Computed values

Compound  Symmetry  System  Functional  Remark  Result
a-SiO2 at a surface coverage of 4.1 OH/nm²  -  reaction O-H* + Ta(NMe2)5 → O-Ta(NMe2)4* + HNMe2 (first ligand exchange), 1.45 nm² cell  HSE06-D3(BJ)//r2SCAN+rVV10  one patch of a glass that a learned potential made  calculated E_gap (thin slab, incl. surface states, before reaction) 7.32 eV; top of the slab's occupied states referenced to vacuum before the step -9.10 eV; pre-reaction slab LUMO (vs. vacuum) -1.78 eV; calculated transition-state bandgap of the thin slab with surface states included 4.21 eV; calculated band gap of the thin slab after the reaction step (surface states included, any gas-phase product removed) 4.14 eV; highest occupied level of the slab relative to the vacuum level after the reaction and removal of any gaseous product -5.40 eV
3-atom Pd cluster on hydroxylated monoclinic HfO2(-111), with 2.3 terminal OH and 2.3 bridging OH per nm²  -  lowest form found, unreacted with the surface  r2SCAN+rVV10  this method missed its lab check  cluster binding energy per atom vs. separated adatoms on the surface (positive = bound) -0.15 eV; E_(N−1) + E1 − EN (adsorbed clusters and isolated adatom) -0.10 eV; binding energy per atom relative to free atoms (positive = bound) 2.58 eV
an extra Ag atom in amorphous La2O3  -  Fermi level at mid-gap  r2SCAN+rVV10 on r2SCAN geometries  not checked against measurements; a learned potential made the glass  most stable charge state 1 e
diffusion of the interstitial N along the Σ11 (113)[1-10] symmetric tilt grain boundary in fluorite NiSi2  -  -  r2SCAN  not checked against measurements; some host atoms leave their sites in the lowest form  point-defect segregation energy from bulk NiSi2 (negative if exothermic) -1.83 eV
OH-terminated amorphous InGaZnO4 (6.9 OH nm⁻²)  -  band of the bend of OH bonded to two Zn (mixed with the twist of SiH2 bonded to two O; the higher in wavenumber of 2 such; one mode per cell) at the reacting site after the step O-H* + O-SiH2(NEt2)* → (O)2SiH2* + HNEt2 (earlier: SiH2(NEt2)2 binds at O-H and loses NEt2 as HNEt2), 1.2 nm² cell  rev-vdW-DF2  not checked against measurements; one small patch, and a learned potential made the glass; the product may have lower forms  IR intensity per cell with the field normal to the surface 4.4 km/mol
wurtzite gallium nitride  P63mc  complex formed by substitutional Mn on the Ga site and the Ga vacancy, charge -2, spin 3/2, about Cs symmetry, nucleus: Ga with 4 N at 1.94 to 1.96 Å, 3.21 Å from the atom with the most spin, mean of 2 alike  DD-PBE0 on HSE06 geometries  may be spin-contaminated; the isotropic part lacks core polarization  Fermi contact term for ⁶⁹Ga 7.25 MHz; anisotropic part (A∥ − a_iso)/2 of the ⁶⁹Ga hyperfine interaction 0.60 MHz
amorphous Ga-Zn mixed oxide with a molar Ga-to-Zn ratio of 1:2  -  O atom (bonded to 1 Ga and 2 Zn; 2.71 Å from the defect) at an O vacancy holding one H (charge -1; as H on metal; the missing O was bonded to 4 Zn; nearest metals Zn at 1.8 Å, Zn at 1.8 Å, Zn at 2.0 Å, Zn at 2.2 Å and Ga at 3.1 Å)  LAK on r2SCAN geometries  such values missed their lab check; a learned potential made the glass; it may ionize in a larger cell; metals trap two of the electrons, and in HSE06 such forms are almost never as stable as charge +1; the sign means little, as η is near 1  ¹⁷O quadrupolar coupling constant C_Q 4.53 MHz
amorphous In-Ga mixed oxide with a molar In-to-Ga ratio of 3:1  -  O atom (neighbours In at 2.09 Å (which has 5 O), In at 2.16 Å (6 O), In at 2.21 Å (5 O); 2.58 Å from the defect) at interstitial H (charge -1; as H on metal; nearest metals In at 1.7 Å, In at 2.0 Å, In at 3.0 Å, In at 3.3 Å and In at 3.4 Å)  r2SCAN  such values missed their lab check; a learned potential made the glass; usually not the lowest form at this charge  ¹⁷O quadrupolar coupling constant C_Q 4.38 MHz; EFG tensor asymmetry 0.41
tantalum nitride  P-62m  I interstitial, I takes a site of N and pushes that atom out, under 1 bar each of HI and H2, if no compound forms  PBEsol on rescaled r2SCAN geometries  not checked against measurements; the small cell strains the interstitial, raising its energy  log₁₀ ceq (dissolved I atoms per host atom, T = 100 °C) -169.2; log₁₀ ceq (dissolved I atoms per host atom, T = 400 °C) -96.4; log₁₀ ceq (dissolved I atoms per host atom, T = 800 °C) -62.5
cubic yttrium oxide  Ia-3  substitutional Ti on the Y site, charge +2, spin 1/2, on the Y site with 6 O at a mean 2.28 Å, about C1 symmetry, nucleus: O with 1 Ti at 1.96 Å and 3 Y at 2.39 to 2.53 Å, 2.94 Å from the atom with the most spin  HSE06  -  ¹⁷O HFC principal value Aii (lowest in magnitude) 1.79 MHz; intermediate-magnitude principal value of the ¹⁷O hyperfine tensor 1.80 MHz; principal component of A(¹⁷O) with the largest absolute value -17.6 MHz; core contribution to the ¹⁷O Fermi contact term 5.48 MHz
adsorbate-free Rh(111)  -  reaction MoCl4* → MoCl3* + Cl* (further dissociation; following MoCl5 → MoCl4* + Cl*; the grafted Mo is bonded to three Rh of the surface), 0.99 nm² cell  transition-state theory on RPBE//r2SCAN+rVV10  not checked against measurements; its electronic state is in doubt; r2SCAN+rVV10's magnetism here may be an artefact  base-10 logarithm of the barrier-crossing rate constant in s⁻¹ at 100 °C 9.5; base-10 logarithm of the barrier-crossing rate constant in s⁻¹ at 200 °C 10.2; base-10 logarithm of the barrier-crossing rate constant in s⁻¹ at 300 °C 10.7; base-10 logarithm of the barrier-crossing rate constant in s⁻¹ at 400 °C 11.0
HfZrO4  Pc  La on Hf's site next to N on O's site, polar orthorhombic phase, Hf and Zr in alternate (001) planes, charge +1, spin 1/2, on the O site with 2 Hf and 2 Zr at a mean 2.19 Å, about C1 symmetry, nucleus: La with 7 O at 2.27 to 2.77 Å and 1 N at 2.64 Å, part of the defect, 2.64 Å from the atom with the most spin  HSE06  this charge is never the stable one; the isotropic part lacks core polarization  ¹³⁹La Fermi contact hyperfine coupling -9.41 MHz; axial component T of the ¹³⁹La A-tensor (A∥ = a_iso + 2T) -2.57 MHz
adsorbate-free Ta(110)  -  band of the bend of CH bonded to two C and two Ta (mixed with the C-C stretch of CH bonded to two C and Ta; the 5th highest in wavenumber of 9 such; 2 modes per cell) at the reacting site after the step RuCp2 → Ru(C5H5)* + C5H5*, 1.2 nm² cell  r2SCAN+rVV10  such values missed their lab check in r2SCAN+rVV10; the product may have lower forms  harmonic frequency ω of the band's lowest-frequency mode 956 1/cm; highest harmonic frequency in the band 960 1/cm
adsorbate-free W(110)  -  band of the antisymmetric W-O stretch of O bonded to Mo and two W (one mode per cell) at the reacting site after the step MoO2Cl2 → MoO2Cl* + Cl*, 1.1 nm² cell  rev-vdW-DF2  such values missed their lab check in r2SCAN+rVV10; the product may have lower forms  harmonic vibrational wavenumber ν̃ 311 1/cm
polar orthorhombic (Pca21) Hf0.5Zr0.5O2 with Zn on 6.25% of the cation sites and W on 6.25% of the cation sites  -  stress-free, one quasi-random Hf14Zr14Zn2W2O64 cell, uniform polarization reversal with oxygen crossing the cation planes, through Pbcm  r2SCAN+rVV10  not checked against measurements  polarisation switching barrier 130.5 meV per formula unit; end-point energy difference of the switching path (final minus initial) at fixed dopant arrangement 2.9 meV per formula unit; half the switched polarization along c 69.0 μC/cm2
wurtzite ZnO co-doped with Na (16.7% of cation sites) and In (16.7% of cation sites)  -  stress-free, one quasi-random Zn32Na8In8O48 cell  r2SCAN  not checked against measurements; the gap is narrow, which makes responses unsure  static dielectric constant perpendicular to c at fixed strain 9.89; static dielectric constant along c at fixed strain 10.92
SiH3Cl* → SiH2Cl* + H* over Ni/Si-terminated NiSi(111) carrying 1.9 dmap/nm²  -  1.54 nm² cell, dmap: 1-dimethylamino-2-propoxide  harmonic transition-state theory on rev-vdW-DF2  this method missed its lab check on clean surfaces' barriers; the layer has a lower arrangement that the search missed  decadic logarithm of the forward rate coefficient in s⁻¹ at 200 °C 11.4; decadic logarithm of the forward rate coefficient in s⁻¹ at 300 °C 11.6; decadic logarithm of the forward rate coefficient in s⁻¹ at 400 °C 11.8; base-10 logarithm of the reaction probability per incident gas molecule at 300 °C, if not blocked by the layer -0.1
gas-phase dissociative ionization e⁻ + GaMe2(NC4H8) → GaMe2 + NC4H8⁺ (rearranged) + 2 e⁻  -  ligand: pyrrolidino  CCSD(T)//ωB97X-D3(BJ)  not checked against measurements  0 K thermochemical limit for the reaction 8.76 eV
diffusion of subsurface F toward the stepped Ir(211) surface  -  the most weakly bound atom of an adsorbed layer of 9.6 F atoms/nm² (7 per cell), with the others left on the surface, from its most stable site 2.15 to 4.3 Å deep to that up to 2.15 Å deep  BEEF-vdW on rescaled rev-vdW-DF2 geometries  not checked against measurements; the saddle leads to a state with a displaced host atom  Ea (overall, without ZPE) 0.05 eV
hydrogen-covered AlN(0001)  -  neutral Sb atom on N's site, H on three top atoms in four, 1.00 nm² cell  rev-vdW-DF2//r2SCAN+rVV10  r2SCAN+rVV10 missed its lab check; includes a rearrangement of the surface; other bonds change too  segregation energy from the sixth atomic layer to the second atomic layer (negative if favourable) -6.13 eV
reaction TiO(CH3CH(CH3)O)3* → TiO(CH3CH(CH3)O)2* + CH3CH(CH3)O* on N/Ti-terminated TiN(100)  -  -  rev-vdW-DF2  -  titanium-oxygen distance in the activated complex (bond being broken) 3.60 Å; imaginary frequency of the transition state (magnitude, rigid slab) 20 1/cm; total net Bader charge of the adsorbed species in the TS geometry -1.25 e; ZPE correction to Ea,fwd -0.03 eV
amorphous oxide with a metal composition of In:Ga:Zn = 1:3:6  -  O atom (bonded to 2 Ga and 1 Zn; 2.78 Å from the defect) at an O vacancy holding one H (charge +1; as H on metal; the missing O was bonded to 4 Zn; nearest metals Zn at 2.0 Å, Zn at 2.0 Å, Zn at 2.9 Å, Zn at 2.9 Å and Zn at 3.3 Å)  r2SCAN  not checked against measurements; a learned potential made the glass; without the cell's charged background, about 0.2 eV higher per unit of positive charge; with the core hole its sign may differ  initial-state O 1s binding energy relative to the average for oxygen in the defect-free film 0.32 eV; initial-state oxygen 1s core-electron binding energy minus that of the same atom without the defect 0.04 eV
6-cation-layer rutile (P42/mnm) TiO2(110) slab in vacuum  -  2×1 cell, bare, doped with 2 Lu for Ti and 1 O vacancy per 38 Å² cell, dopants in the outermost cation layer  r2SCAN on r2SCAN+rVV10 geometries  the same calculation in r2SCAN+rVV10 missed its lab check  segregation energy of Lu from the film's middle, negative if favorable -0.627 eV per Lu
gas-phase silylation reaction Al(CH3)3 + Si2Cl6 → Al(SiCl3)(CH3)2 + SiCl3CH3  -  -  transition-state theory with Eckart tunneling on PBE0-D3(BJ)//ωB97X-D3(BJ)  not checked against measurements  common logarithm of the high-pressure limiting rate coefficient in cm³ molecule⁻¹ s⁻¹ at 100 °C -27.6; common logarithm of the high-pressure limiting rate coefficient in cm³ molecule⁻¹ s⁻¹ at 200 °C -25.0; common logarithm of the high-pressure limiting rate coefficient in cm³ molecule⁻¹ s⁻¹ at 300 °C -23.3; common logarithm of the high-pressure limiting rate coefficient in cm³ molecule⁻¹ s⁻¹ at 400 °C -22.0
amorphous In-Ga-Zn oxide (In:Ga:Zn = 1:1:2)  -  O atom (bonded to 1 In, 1 Ga and 2 Zn; 2.68 Å from the defect) at an O vacancy holding two H (charge 0; as two H on metals; the missing O was bonded to 2 In and 2 Zn; nearest metals Zn at 1.8 Å, In at 2.2 Å, In at 2.4 Å, Zn at 2.6 Å and Ga at 3.3 Å)  LAK on r2SCAN geometries  such values missed their lab check; a learned potential made the glass  ¹⁷O quadrupolar coupling constant C_Q -4.30 MHz
gallium arsenide  F-43m  substitutional Bi on the As site at a perfect screw dislocation, Burgers vector 1/2⟨110⟩, line along ⟨110⟩, core structure: glide set, reconstructed with a double period, one defect per 16.0 Å of line  HSE06 on r2SCAN geometries  the same calculation in r2SCAN missed its lab check in Si  segregation energy to the dislocation with EF at VBM + 0.17 eV, sign chosen so that positive means attraction 0.51 eV; segregation energy to the dislocation with EF at VBM + 1.16 eV, sign chosen so that positive means attraction 0.56 eV
amorphous In-Zn mixed oxide with a molar In-to-Zn ratio of 1:3  -  O atom (neighbours Zn at 1.89 Å (which has 3 O), Zn at 1.91 Å (4 O), Zn at 1.92 Å (4 O); 2.89 Å from the defect) at an O vacancy holding one H (charge -1; as H on metal; the missing O was bonded to 1 In and 3 Zn; nearest metals Zn at 1.5 Å, Zn at 1.9 Å, In at 2.2 Å, Zn at 2.7 Å and Zn at 2.9 Å)  r2SCAN  such values missed their lab check; a learned potential made the glass; it may ionize in a larger cell; metals trap two of the electrons, and in HSE06 such forms are almost never as stable as charge +1; the sign means little, as η is near 1  ¹⁷O quadrupolar coupling constant C_Q 2.61 MHz; EFG tensor asymmetry 0.92
amorphous oxide with a metal composition of In:Ga:Zn = 1:4:1  -  O atom (bonded to 2 Ga and 1 Zn at 1.85 to 1.87 Å), defect-free, quenched sample 7  HSE06 on r2SCAN geometries  such values missed their lab check; a learned potential made the glass  ¹⁷O quadrupolar coupling constant C_Q 4.46 MHz
antiferrodistortive strontium titanate  -  complex formed by substitutional F on the O site and substitutional Mg on the Ti site, charge -1, on the O site with 2 Ti at 1.96 Å and 4 Sr at 2.76 Å, atom: F with 1 Mg at 2.00 Å, 1 Ti at 2.12 Å and 4 Sr at 2.60 to 2.95 Å, part of the defect  HSE06 ΔSCF on r2SCAN geometries  such values missed their lab check, which had only other elements  F 1s BE shift referenced to the fluorine-on-oxygen defect with charge +1 -0.13 eV
amorphous oxide with a metal composition of In:Ga:Zn = 1:2:1  -  O atom (bonded to 3 Ga; 3.85 Å from the defect) at interstitial H (charge +1; as a hydroxyl; nearest metals Ga at 2.5 Å, Ga at 2.5 Å, Zn at 2.9 Å, In at 3.0 Å and In at 3.9 Å)  HSE06 on r2SCAN geometries  such values missed their lab check; a learned potential made the glass  ¹⁷O quadrupolar coupling constant C_Q 5.99 MHz
gaseous Co(MeCp)(C4H6)  -  name: (butadiene)(methylcyclopentadienyl)cobalt  ωB97M-V//ωB97X-D3(BJ)  not checked against measurements; a ground state's spin is unsure  vertical detachment energy of the isomerized anion 0.88 eV
amorphous Ga-Zn mixed oxide with a molar Ga-to-Zn ratio of 1:1  -  Ga atom (bonded to 4 O at 1.83 to 1.89 Å) (the 3rd highest in coupling of 3 such), defect-free, quenched sample 7  HSE06 on r2SCAN geometries  such values missed their lab check; a learned potential made the glass  C_Q (e²qQ/h) of ⁷¹Ga 15.2 MHz